Calculated properties

Compound; Space group; Case; Functional; Remark; Surface energy [J/m^2]
(112̄0) trigonal RhCo surface; P3̄m1; 7.8 Å film; PBEsol; -; 2.6
(010) orthorhombic MgPb₂S₃ surface; Immm; 11.5 Å film; PBEsol; -; 0.2
(100) tetragonal PuRu₂Si₂ surface; I4/mmm; 4.1 Å film; LDA; doubtful: it includes the strain energy of another functional's geometry; 2.4
(100) tetragonal ZrRhAg₂ surface; I4/mmm; 3.8 Å film; SevenNet-0 (machine-learned potential); -; 1.3
(110) monoclinic YPdGe₂ surface; P2₁/m; 8.6 Å film; HSE06; doubtful: it includes the strain energy of another functional's geometry; 0.9
(010) orthorhombic VCr surface; Imma; 8.1 Å film; MACE-MPA-0 (machine-learned potential); -; 2.7
(101) tetragonal RuRh₂Ga₃ surface; P4/mmm; 8.5 Å film; rev-vdW-DF2; doubtful: it includes the strain energy of another functional's geometry; 2.2
(001) orthorhombic AgCu surface; Cmmm; 9.6 Å film; r2SCAN; -; 1.3
(101̄0) trigonal PdNi₂ surface; P3̄m1; 6.7 Å film; r2SCAN; -; 1.8
(112̄0) trigonal MnRh₃Ga₂ surface; P3̄m1; 8.5 Å film; HSEsol; doubtful: it includes the strain energy of another functional's geometry; 2.1
Co3Pt4Ni; I4/mmm; (100) surface, 3.8 Å film; r2SCAN; -; 2.2
(010) orthorhombic LaO₂ surface; Amm2; 5.6 Å film; LDA; doubtful: it includes the strain energy of another functional's geometry; 1.3
Rh2Pd; P-3m1; (0001) surface, 6.6 Å film; HISS+SOC; doubtful: it includes the strain energy of another functional's geometry; 2.5
(001) orthorhombic magnesium tetraboride surface; Pnma; 11.1 Å film; PET-MAD-S 1.6 (machine-learned potential); -; 2.3
ScHf2Zr3N6; C2/m; (010) surface, 9.6 Å film; r2SCAN; -; 3.0
(100) tetragonal BaMg₂Ge₂ surface; I4/mmm; 4.6 Å film; HSE06; doubtful: it includes the strain energy of another functional's geometry; 0.8
ZrMoN2; P31m; (10-10) surface, 10.6 Å film; PBEsol; -; 3.2
(111) cubic Rh₆Al₂B surface; Fm3̄m; 18.0 Å film; optB88-vdW; doubtful: it includes the strain energy of another functional's geometry; 2.0
RbSnInCl6; P312; (11-20) surface, 3.5 Å film; optB88-vdW; doubtful: it includes the strain energy of another functional's geometry; 0.2
Sc7Rh2Se2; Imm2; (010) surface, 21.0 Å film; HISS; doubtful: it includes the strain energy of another functional's geometry; 1.9
(111) cubic Sc₆Sn₂O surface; Fm3̄m; 15.3 Å film; r2SCAN; -; 1.2
MgYNi2Si2; P-3m1; (10-10) surface, 13.9 Å film; vdW-DF-cx; doubtful: it includes the strain energy of another functional's geometry; 2.4
(010) monoclinic PbCdSn₂Te₄ surface; C2/m; 4.4 Å film; PET-OMat-S (machine-learned potential); -; 0.1
(100) tetragonal Cd₄AsSe₂I surface; I4̄2m; 15.6 Å film; optPBE-vdW; doubtful: it includes the strain energy of another functional's geometry; 0.4